First-principles data

DFT-r2SCAN run on ordered Hf₀.₅Zr₀.₅O₂ (Pc), C_O–Mg_Hf complex, polar orthorhombic phase, alternating Hf/Zr (001) layers, charge state +2, O site coordinated by 2 Hf (2.04–2.13 Å) and 1 Zr (2.17 Å) finished: Bader charge on a single O atom at 3.1 Å from the defect centre = -1.31 e, mean Bader charge per atom for 4 O atoms lying 3.2 Å from the defect center = -1.35 e, Bader charge on a single O atom at 3.4 Å from the defect centre = -1.32 e, Bader charge on a single O atom at 3.5 Å from the defect centre = -1.34 e, Bader charge on a single O atom at 3.6 Å from the defect centre = -1.33 e, Bader charge on a single Zr atom at 3.7 Å from the defect centre = 2.67 e